formula; case; functional; remark; result
amorphous Ga-Zn mixed oxide with a molar Ga-to-Zn ratio of 1:1; metal with a share of the trapped electrons at an O vacancy (charge 0); HSE06 on r2SCAN geometries; "such values missed their lab check; a learned potential made the glass; some sites include a lasting rearrangement of the glass"; "arithmetic mean of the unsigned ⁶⁷Zn quadrupole couplings C_Q (eQV_zz/h) at 21 such zinc sites 27.4 MHz; minimum magnitude of the ⁶⁷Zn quadrupolar coupling constant C_Q over 21 sites where that atom is Zn 15.0 MHz; max abs(C_Q) of ⁶⁷Zn over 21 sites where the atom is Zn 56.1 MHz; ⁶⁷Zn C_Q magnitude std. dev. (1σ, 21 Zn sites) 10.5 MHz; average absolute quadrupolar coupling constant C_Q of Zn-67, 5 sites bonded to 2 O 42.1 MHz; average absolute quadrupolar coupling constant C_Q of Zn-67, 16 sites bonded to 3 O 22.8 MHz"
amorphous Ga-Zn oxide (Ga:Zn = 1:2); metal with a share of the trapped electrons at an O vacancy (charge 0); HSE06 on r2SCAN geometries; "such values missed their lab check; a learned potential made the glass; some sites include a lasting rearrangement of the glass"; "arithmetic mean of the unsigned ⁶⁷Zn quadrupole couplings C_Q (eQV_zz/h) at 24 such zinc sites 25.5 MHz; minimum magnitude of the ⁶⁷Zn quadrupolar coupling constant C_Q over 24 sites where that atom is Zn 9.1 MHz; max abs(C_Q) of ⁶⁷Zn over 24 sites where the atom is Zn 49.8 MHz; ⁶⁷Zn C_Q magnitude std. dev. (1σ, 24 Zn sites) 11.7 MHz; average absolute quadrupolar coupling constant C_Q of Zn-67, 4 sites bonded to 2 O 45.0 MHz; average absolute quadrupolar coupling constant C_Q of Zn-67, 19 sites bonded to 3 O 21.3 MHz"
amorphous In-Zn mixed oxide with a molar In-to-Zn ratio of 1:5; metal atom (of those within 4 Å) whose 1s level changes most at an O vacancy (charge +2); DFT (r2SCAN); "such values missed their lab check; a learned potential made the glass; some sites aren't minima in HSE06; some sites include a lasting rearrangement of the glass"; "arithmetic mean of the unsigned ⁶⁷Zn quadrupole couplings C_Q (eQV_zz/h) at 24 such zinc sites 43.9 MHz; minimum magnitude of the ⁶⁷Zn quadrupolar coupling constant C_Q over 24 sites where that atom is Zn 11.9 MHz; max abs(C_Q) of ⁶⁷Zn over 24 sites where the atom is Zn 58.7 MHz; ⁶⁷Zn C_Q magnitude std. dev. (1σ, 24 Zn sites) 14.4 MHz; average absolute quadrupolar coupling constant C_Q of Zn-67, 16 sites bonded to 3 O 52.6 MHz; average absolute quadrupolar coupling constant C_Q of Zn-67, 8 sites bonded to 4 O 26.6 MHz"
amorphous Ga-Zn mixed oxide with a molar Ga-to-Zn ratio of 2:1; metal atom (of those within 4 Å) whose 1s level changes most at interstitial H (charge +1); LAK on r2SCAN geometries; "such values missed their lab check; a learned potential made the glass; some sites include a lasting rearrangement of the glass"; "arithmetic mean of the unsigned ⁶⁷Zn quadrupole couplings C_Q (eQV_zz/h) at 13 such zinc sites 26.5 MHz; minimum magnitude of the ⁶⁷Zn quadrupolar coupling constant C_Q over 13 sites where that atom is Zn 10.9 MHz; max abs(C_Q) of ⁶⁷Zn over 13 sites where the atom is Zn 43.6 MHz; ⁶⁷Zn C_Q magnitude std. dev. (1σ, 13 Zn sites) 8.9 MHz; mean abs(C_Q) of ⁷¹Ga for 19 sites with Ga as that atom 18.8 MHz; min abs(C_Q) of ⁷¹Ga for 19 sites with Ga as that atom 6.6 MHz"
a-In–Ga–Zn–O with cation ratio In:Ga:Zn = 1:4:1; "metal with a share of the trapped electrons at interstitial H (charge -1; with two electrons trapped on metals)"; LAK on r2SCAN geometries; "such values missed their lab check; a learned potential made the glass; some sites may ionize in a larger cell; some sites include a lasting rearrangement of the glass; most sites are probably less stable than at charge +1"; "arithmetic mean of the unsigned ⁶⁷Zn quadrupole couplings C_Q (eQV_zz/h) at 6 such zinc sites 18.7 MHz; minimum magnitude of the ⁶⁷Zn quadrupolar coupling constant C_Q over 6 sites where that atom is Zn 9.0 MHz; max abs(C_Q) of ⁶⁷Zn over 6 sites where the atom is Zn 26.0 MHz; ⁶⁷Zn C_Q magnitude std. dev. (1σ, 6 Zn sites) 7.0 MHz"
a-In–Ga–Zn–O with cation ratio In:Ga:Zn = 2:1:1; "nearest metal to an H on metal at an O vacancy holding one H (charge -1; with two electrons trapped on metals)"; DFT (r2SCAN); "such values missed their lab check; a learned potential made the glass; most sites may ionize in a larger cell; some sites include a lasting rearrangement of the glass; most sites are probably less stable than at charge +1"; "arithmetic mean of the unsigned ⁶⁷Zn quadrupole couplings C_Q (eQV_zz/h) at 13 such zinc sites 21.0 MHz; minimum magnitude of the ⁶⁷Zn quadrupolar coupling constant C_Q over 13 sites where that atom is Zn 6.4 MHz; max abs(C_Q) of ⁶⁷Zn over 13 sites where the atom is Zn 33.2 MHz; ⁶⁷Zn C_Q magnitude std. dev. (1σ, 13 Zn sites) 8.2 MHz; mean magnitude of the nuclear quadrupole coupling constant C_Q of ⁶⁷Zn over the 9 sites bonded to 3 O and 1 H 20.3 MHz; mean magnitude of the nuclear quadrupole coupling constant C_Q of ⁶⁷Zn over the 4 sites bonded to 4 O and 1 H 22.8 MHz"
amorphous InGaZnO4 (cooled at 3 K/ps); metal atom (of those within 4 Å) whose 1s level changes most at interstitial H (charge +1); HSE06 on r2SCAN geometries; "such values missed their lab check; a learned potential made the glass; most sites include a lasting rearrangement of the glass"; "arithmetic mean of the unsigned ⁶⁷Zn quadrupole couplings C_Q (eQV_zz/h) at 7 such zinc sites 26.0 MHz; minimum magnitude of the ⁶⁷Zn quadrupolar coupling constant C_Q over 7 sites where that atom is Zn 17.3 MHz; max abs(C_Q) of ⁶⁷Zn over 7 sites where the atom is Zn 44.2 MHz; ⁶⁷Zn C_Q magnitude std. dev. (1σ, 7 Zn sites) 8.8 MHz"
amorphous Ga-Zn mixed oxide with a molar Ga-to-Zn ratio of 1:5; nearest metal to an H on metal at an O vacancy holding two H (charge 0); HSE06 on r2SCAN geometries; "such values missed their lab check; a learned potential made the glass; most sites include a lasting rearrangement of the glass"; "arithmetic mean of the unsigned ⁶⁷Zn quadrupole couplings C_Q (eQV_zz/h) at 10 such zinc sites 22.6 MHz; minimum magnitude of the ⁶⁷Zn quadrupolar coupling constant C_Q over 10 sites where that atom is Zn 14.9 MHz; max abs(C_Q) of ⁶⁷Zn over 10 sites where the atom is Zn 46.2 MHz; ⁶⁷Zn C_Q magnitude std. dev. (1σ, 10 Zn sites) 11.1 MHz; mean abs(C_Q) of ⁷¹Ga for 6 sites with Ga as that atom 14.4 MHz; min abs(C_Q) of ⁷¹Ga for 6 sites with Ga as that atom 6.8 MHz"